| Compound | Functional | Remark | ΔE$_{ads}$ (negative for stable adsorption) [eV] | Formation energy w.r.t. Mo(s) + HF(g) + H$_2$(g) [eV] |
|---|---|---|---|---|
| MoF$_3$* on the Mo/N-terminated β-Mo$_2$N(001) surface | rev-vdW-DF2 | this method missed its lab check | -4.79 | -3.28 |